Computed values

AuTi3 in P4/mmm, #123 was studied in MGGAC, where its theoretical band-gap energy equals 0.0 eV. Measurements on AuTi3 (A15, Pm-3n) find a band gap of 0 eV (a metal, no gap).
Within GGA-PBEsol, GaInCu2Ag2Sc2 in P-4m2, #115 (1:1 superlattice) is found to have an E_form of -0.3 eV atom⁻¹.
Within GGA-PBEsol, Ni2PdMoGe2 in P4mm, #99 is found to have an average volume per atom of 13 Å3/atom.
Ir5Cu5In2 in P2/m, #10 (1:1 superlattice) was studied in MACE-MPA-0 (machine-learned potential), where its average volume per atom equals 15 Å3/atom.